* low-density non-crystalline InGaZnO₄ (mass density 5.53 g/cm³), O atom (bonded to 2 Ga and 1 Zn; 3.20 Å from the defect) at an O vacancy holding one H (charge +1; as H on metal; the missing O was bonded to 1 In, 1 Ga and 2 Zn; nearest metals Ga at 1.9 Å, Zn at 2.0 Å, In at 2.3 Å, Zn at 2.6 Å and Ga at 3.5 Å): HSE06 on r²SCAN geometries (remark: such values missed their lab check; a learned potential made the glass) C_Q(¹⁷O) 5.14 MHz